An O atom (bonded to H and C, and to Si of the surface) of intact adsorbed EtOH on bare 4H-SiC(11$\bar{2}$0) (coverage = 0.93/nm2) was studied in r²SCAN+rVV10 (remark: at best metastable, as a reacted form is lower), where its internuclear distance of the oxygen-hydrogen bond equals 1.02 Å, its internuclear distance of the oxygen-carbon bond equals 1.47 Å, its bond length between adsorbate O and surface Si equals 1.82 Å and its height h above the top non-H atom of the adsorbate-free slab equals 1.3 Å. An O atom (bonded to H and C, and to Ta of the surface) of intact adsorbed CF3COOH on bare cubic TaN(100), distorted (coverage 0.65 per nm²) was studied in r²SCAN+rVV10 (remark: the thin slab distorts; the surface is metastable, as it has a lower form), where its internuclear distance of the oxygen-hydrogen bond equals 0.97 Å, its internuclear distance of the oxygen-carbon bond equals 1.52 Å, its bond length between adsorbate O and surface Ta equals 2.41 Å and its height h above the top non-H atom of the adsorbate-free slab equals 1.5 Å. Within r²SCAN+rVV10, a surface O atom (bonded to H, and to C of the adsorbate; donating an H bond to O; 0.7 Å above the adsorbate-free surface's top heavy atom) beside reacted hexafluoroacetylacetone (enol) (turned into C5H3F6O3 (with OH from the slab, on Ge)) on Ge(100)-(2×1) slab with one OH at the same end of every dimer in a row and one H at the opposite end (coverage = 0.78/nm2) (remark: other products may be lower) is found to have an internuclear distance of the oxygen-hydrogen bond of 0.99 Å, a d(O–C_ads) of 1.38 Å and a r(H···O) as hydrogen-bond donor of 1.67 Å. A surface O atom (bonded to H and Hf, and to Al of the adsorbate; level with the adsorbate-free surface's top heavy atom) beside intact adsorbed Al(NMe2)3 on amorphous HfO2 with 6.7 OH per nm² (coverage 0.84 per nm²) was studied in r²SCAN+rVV10 (remark: one small patch, and a learned potential made the glass; at best metastable, as a reacted form is lower), where its internuclear distance of the oxygen-hydrogen bond equals 0.96 Å, its internuclear distance of the oxygen-hafnium bond equals 2.21 Å and its d(O–Al_ads) equals 1.82 Å. An O atom (in C4H10O3P; bonded to H and P; donating an H bond to O) of reacted BuPO3H2 (split into C4H10O3P (on Mo) and H (on O)) on half-monolayer (2×1) phase of O in triply coordinated sites on Mo(110) (coverage = 0.55/nm2) was studied in r²SCAN+rVV10 (remark: other products may be lower), where its internuclear distance of the oxygen-hydrogen bond equals 0.98 Å, its internuclear distance of the oxygen-phosphorus bond equals 1.57 Å, its r(H···O) as hydrogen-bond donor equals 1.90 Å and its height h above the top non-H atom of the adsorbate-free slab equals 2.5 Å. Within r²SCAN+rVV10, a surface O atom (bonded to H and 2 Zn; 0.3 Å above the adsorbate-free surface's top heavy atom) beside intact adsorbed PH3 on hydroxylated wurtzite ZnO(0001), with 5.6 bridging OH per nm² (coverage 0.92 per nm²) (remark: the slab has an unscreened polarization field; a bond of the surface opens) is found to have an internuclear distance of the oxygen-hydrogen bond of 0.96 Å and an internuclear distance of the oxygen-zinc bond of 2.11 Å. An O atom (bonded to H, and to 4 Cu of the surface) of intact adsorbed OH on adsorbate-free Cu(100) (coverage = 0.99/nm2) was studied in r²SCAN+rVV10, where its internuclear distance of the oxygen-hydrogen bond equals 0.97 Å, its bond length between adsorbate O and surface Cu equals 2.14 Å and its height h above the top non-H atom of the adsorbate-free slab equals 1.2 Å. Within r²SCAN+rVV10, an O atom (bonded to 2 H, and to Ga of the surface) of intact adsorbed H2O on bare GaAs(110) (coverage 0.74 per nm²) is found to have an internuclear distance of the oxygen-hydrogen bond of 0.98 Å, a bond length between adsorbate O and surface Ga of 2.13 Å and a height h above the top non-H atom of the adsorbate-free slab of 1.1 Å. An O atom (in CH4GaO; bonded to H and Ga, and to Ga of the surface; accepting an H bond from O) of the adsorbed product of the step O-GaMe2* + H2O → O-GaMe(OH)* + CH4 (earlier: GaMe3 binds at O-H and loses Me as CH4) on hydroxyl-covered β-Ga$_2$O$_3$(010) slab with 5.8 terminal and 5.8 bridging OH per nm² of surface (coverage = 0.73/nm2) was studied in r²SCAN+rVV10 (remark: the product may have lower forms), where its internuclear distance of the oxygen-hydrogen bond equals 0.96 Å, its internuclear distance of the oxygen-gallium bond equals 1.92 Å, its bond length between adsorbate O and surface Ga equals 2.09 Å, its H-to-acceptor distance in the hydrogen bond received from oxygen equals 1.84 Å and its height h above the top non-H atom of the adsorbate-free slab equals -0.4 Å. Within r²SCAN+rVV10, an O atom (in C2HF3O2; bonded to H and C; accepting an H bond from O) of reacted CF3COOH (inserted into a surface Si-N bond) on non-crystalline Si$_2$N$_2$O with 1.7 NH$_2$, 3.4 OH and 3.4 NH terminations per nm² (coverage = 0.85/nm2) (remark: one small patch, and a learned potential made the glass; the surface is metastable, as it has a lower form; other products may be lower) is found to have an internuclear distance of the oxygen-hydrogen bond of 0.97 Å, an internuclear distance of the oxygen-carbon bond of 1.40 Å, a H-to-acceptor distance in the hydrogen bond received from oxygen of 1.83 Å and a height h above the top non-H atom of the adsorbate-free slab of 0.4 Å. Within r²SCAN+rVV10, a surface O atom (bonded to H and Pt; 0.9 Å above the adsorbate-free surface's top heavy atom) beside the adsorbed product of the step Ru(dmbd)(CO)3 → C9H9O3Ru* + H* (Ru(dmbd)(CO)3 dissociates at a C-H bond of one of the diene's methyls; dmbd = 2,3-dimethylbutadiene) on p(2×2)-O/Pt(111) (0.25 ML, fcc hollow) (coverage = 0.94/nm2) (remark: the program warned about the relaxation's electronic state; the product may have lower forms) is found to have an internuclear distance of the oxygen-hydrogen bond of 0.97 Å and an internuclear distance of the oxygen-platinum bond of 1.99 Å. A surface O atom (bonded to H and Sn, and to Ga of the adsorbate; 0.1 Å above the adsorbate-free surface's top heavy atom; one of 2 alike) beside the adsorbed product of the step O-H* + O-GaEt2* → (O)2GaEt* + C2H6 (earlier: GaEt3 binds at O-H and loses Et as C2H6) on hydroxylated rutile-phase SnO$_2$(110) with 4.7 on-top OH and 4.7 bridging OH per square nanometre (coverage = 0.78/nm2) was studied in r²SCAN+rVV10 (remark: the product may have lower forms), where its internuclear distance of the oxygen-hydrogen bond equals 0.97 Å, its internuclear distance of the oxygen-tin bond equals 2.08 Å and its d(O–Ga_ads) equals 2.04 Å. Within r²SCAN+rVV10, a surface O atom (bonded to H and 2 Al, and to Al of the adsorbate; 0.1 Å above the adsorbate-free surface's top heavy atom) beside the adsorbed product of the step O-H* + O-AlMe2* → (O)2AlMe* + CH4 (earlier: AlMe3 monomer binds at O-H and loses Me as CH4) on hydroxylated α-Al2O3(0001), with 15.3 bridging OH per nm² (coverage 0.73 per nm²) (remark: the product may have lower forms) is found to have an internuclear distance of the oxygen-hydrogen bond of 0.97 Å, a min. O-Al bond distance of 1.90 Å, a length of the longest oxygen–aluminum bond of 2.13 Å and a d(O–Al_ads) of 1.88 Å. A surface O atom (bonded to H and 2 Zr, and to Hf of the adsorbate; 0.2 Å above the adsorbate-free surface's top heavy atom) beside the adsorbed product of the step O-HfCl3* + H2O → O-HfCl2(OH)* + HCl (earlier: HfCl4 binds at O-H and loses Cl as HCl) on surface-hydroxylated m-ZrO$_2$(001) (7.5 OH_br/nm²) (coverage = 0.93/nm2) was studied in r²SCAN+rVV10 (remark: the product may have lower forms), where its internuclear distance of the oxygen-hydrogen bond equals 0.97 Å, its min. O-Zr bond distance equals 2.23 Å, its length of the longest oxygen–zirconium bond equals 2.46 Å and its d(O–Hf_ads) equals 2.14 Å.